Calculated properties

The added Fe atom (originally bonded to 4 Fe) carrying 2 hfac on Fe(110) with an adatom (1.44 nm² cell) was studied in r2SCAN+rVV10 (remark: crowded by its periodic images), where its Bader partial charge on the iron atom equals 1.19 e, its total Bader charge of the ligands equals -4.10 e, its distance the Fe atom is displaced outwards equals 0.23 angstrom, its shortest Fe–surface bond length equals 2.44 angstrom and its number of remaining Fe–surface bonds equals 2.